With r2SCAN+rVV10//rev-vdW-DF2, we obtain for C2 on Ru(0001) with 5.9 preadsorbed N atoms per nm² (periodic surface cell of 1.02 square nanometres) (remark: the same calculation in rev-vdW-DF2 missed its lab check on clean surfaces; the layer rearranges into a higher form than its reference, and a lower one may exist) an E_f (vs. CH4(g), H2(g)) of 4.11 eV and a coverage-induced change in adsorption energy from the clean surface (positive if weaker) of 0.97 eV.